First-principles data

According to DFT (r2SCAN), an ultrathin sheet of ordered Hf0.5Zr0.5S1.5Te0.5 (No. 8) (1 layer) has a conduction band minimum below the vacuum level of 5.1 eV. According to DFT-PBE, a (11-20)-oriented surface of hexagonal-diamond Ge (12.0 Å film, hydrogen-capped) has a conduction band minimum below the vacuum level of 3.5 eV. At the DFT-PBE level, a (110)-oriented surface of zinc-blende BP (6.4 Å film) shows a conduction band minimum below the vacuum level of 5.1 eV. At the rSCAN level, a (111)-oriented surface of C (No. 227) (4.1 Å film, hydrogen-capped) shows a conduction band minimum below the vacuum level of 0.9 eV. At the AM05 level, a film with its surfaces parallel to the (001) planes of ZnP2 (about 14 Å thick) shows a conduction band minimum below the vacuum level of 3.2 eV. At the DFT-PBEsol level, the (11-20) surface of SiGe (R-3m) (6.0 Å film, hydrogen-capped) shows a conduction band minimum below the vacuum level of 3.4 eV. According to DFT-PBE, a (100)-oriented surface of double perovskite WMgSr2O6 (No. 87) (11.3 Å film) has a conduction band minimum below the vacuum level of 3.2 eV. At the PBE+D3(BJ) level, a (0001)-oriented surface of corundum-type In2O3 (7.3 Å film) shows a conduction band minimum below the vacuum level of 4.8 eV. In experiments on In2O3 (Ia-3), the electron affinity is 4.3 eV.